DFT-PBEsol gives magnesium cadmium telluride (MgCdTe2) in P-4m2 an elastic constant C13 of 33.61 GPa, an elastic constant C33 of 48.24 GPa, an elastic constant C44 of 17.79 GPa, a Poisson's ratio (Hill average) of 0.352, a longitudinal speed of sound in a polycrystal of 3.412 km/s and a transverse speed of sound in a polycrystal of 1.632 km/s.